ωB97M-V/SMD//B3LYP-D4 predicts that H3O⁺-assisted cleavage of the Si–O bond by HF in water for the Si(OSiH3)(OH)F-OSiH3 cluster model of SiO2 (associative mechanism, 3 additional explicit waters, preformed etchant complex at 1 mol/L) (remark: this method missed its lab check) has an electronic energy of the reactant complex relative to the separated reactants of -41.4 kJ/mol, an electronic energy of the first transition state relative to the separated reactants (Si-F forms and H transfer) of -24.6 kJ/mol, an electronic energy of the first intermediate relative to the separated reactants (adduct) of -43.4 kJ/mol, an electronic energy of the second transition state relative to the separated reactants (H transfer) of -26.9 kJ/mol, an electronic energy of the second intermediate relative to the separated reactants (adduct) of -42.9 kJ/mol and an electronic energy of the third transition state relative to the separated reactants (Si-O breaks) of -37.6 kJ/mol. r²SCAN+rVV10 predicts that Ce-substituted Pca2₁ ZrO2, 6.25% of cation sites ((111) film with εxx = εyy = 0% in the film plane, one Zr30Ce2O64 SQS supercell, homogeneous reversal via space group Pbcm, O atoms traversing the cation planes) has a volume per cation site (at the transition state) of 33.77 Å³ and a calculated band gap (at the transition state) of 2.4 eV.